When nitrogen incorporated in place of oxygen in the amorphous InGaZnO₄ network (O site originally coordinated by three In (2.06, 2.21, 2.24 Å) and one Zn (2.16 Å)) is calculated with r2SCAN meta-GGA (remark: a learned potential made the glass; not checked against measurements, and a related check on crystals missed; a single hole may be bound too weakly; one site in one model; the holes would rather be in the valence band), the transition level ε(+1/0) measured down from the CBM is 1.49 eV and the transition level ε(+1/0) measured from the VBM is -0.04 eV.